First-principles data

With DFT (LDA), we obtain for La3Cu2Zn7(100) (No. 12) (t_film = 4.4 Å) an E_vac − EF of 3.41 eV.

With DFT (r2SCAN), we obtain for RhCu2In(100) (No. 119) (t_film = 5.8 Å) an E_vac − EF of 4.48 eV.